crystal  space group  system  method  remark  result
β-silicon nitride  P6₃/m  B_Si-Ti_Si complex, most favourable atomic arrangement for each defect charge  DD-r²SCAN  the supercell may bias an open shell's anisotropy; not checked against measurements  strain derivative of the formation energy in charge state 0 under tensile biaxial strain in the (001) plane -40 meV/%; rate of change of the formation energy with uniaxial-stress tensile strain along [100], q = 0, lowest value over orientations -65 meV/%; strain derivative of the defect formation energy for uniaxial stress along [100] (tensile strain positive), charge state 0, maximum over defect orientations 20 meV/%
rutile tin dioxide  P4₂/mnm  Rh_Sn, most favourable atomic arrangement for each defect charge  DD-r²SCAN  the supercell may bias an open shell's anisotropy; not checked against measurements  formation energy shift per percent of tensile biaxial (001) strain, q = +1, at E_F = E_V 116 meV/%; strain derivative of the defect formation energy under uniaxial tension along [100], charge state +1, Fermi level at the VBM 23 meV/%
m-hafnia  -  Al_Hf-Ta_Hf complex, most favourable atomic arrangement for each defect charge  DD-r²SCAN  the pair may not be bound; the supercell may bias an open shell's anisotropy; not checked against measurements  formation energy shift per percent of tensile biaxial (001) strain, q = -2, at E_F = E_V 127 meV/%; strain derivative of the defect formation energy under uniaxial tension along [100], charge state -2, Fermi level at the VBM -94 meV/%
HZO (HfZrO₄)  Pc  La_Zr-Ti_Hf complex, ordered phase of the alloy, minimum-energy defect configuration at each q  r²SCAN  the pair may not be bound; the supercell may bias an open shell's anisotropy; not checked against measurements  formation energy shift per percent of tensile biaxial (001) strain, q = -3, at E_F = E_V -257 meV/%; strain derivative of the defect formation energy under uniaxial tension along [100], charge state -3, Fermi level at the VBM -7 meV/%
bixbyite indium(III) oxide  -  Mg_In-N_O complex, most favourable atomic arrangement for each defect charge  HSE06  the pair may not be bound; the supercell may bias an open shell's anisotropy; not checked against measurements  minimum dE_f/dε over defect orientations for biaxial tensile strain in the (001) plane, q = -1, E_F at the VBM -3 meV/%; upper bound over defect orientations of the formation energy change per unit tensile biaxial strain in the (001) plane, charge -1, Fermi level at VBM 15 meV/%; rate of change of the formation energy with uniaxial-stress tensile strain along [110], q = -1, Fermi energy at the valence band edge, lowest value over orientations -6 meV/%; max ∂E_form/∂ε for [110] uniaxial stress, tension positive, maximum taken over orientations, charge state q = -1, ε_F = VBM 8 meV/%
quartz (silica)  P3₂21  Al_Si-C_Si complex, most favourable atomic arrangement for each defect charge  DD-r²SCAN  the supercell may bias an open shell's anisotropy; not checked against measurements  formation energy shift per percent of tensile biaxial (001) strain, q = +1, at E_F = E_V 5 meV/%; rate of change of the formation energy with uniaxial-stress tensile strain along [100], q = +1, Fermi energy at the valence band edge, lowest value over orientations -20 meV/%; max ∂E_form/∂ε for [100] uniaxial stress, tension positive, maximum taken over orientations, charge state q = +1, ε_F = VBM 42 meV/%
HfSiO4  I41/amd  P on Si's site next to Ti on Hf's site, in its lowest form at each charge  r²SCAN  the supercell may bias an open shell's anisotropy; not checked against measurements  strain derivative of the formation energy in charge state 0 under tensile biaxial strain in the (001) plane 20 meV/%; rate of change of the formation energy with uniaxial-stress tensile strain along [100], q = 0, lowest value over orientations 8 meV/%; strain derivative of the defect formation energy for uniaxial stress along [100] (tensile strain positive), charge state 0, maximum over defect orientations 11 meV/%
beta-gallium(III) oxide  C2/m  In_Ga-Oᵢ complex, most favourable atomic arrangement for each defect charge  DD-r²SCAN  the pair may not be bound; the supercell may bias an open shell's anisotropy; not checked against measurements  formation energy shift per percent of tensile biaxial (001) strain, q = +1, at E_F = E_V -259 meV/%; strain derivative of the defect formation energy under uniaxial tension along [100], charge state +1, Fermi level at the VBM -43 meV/%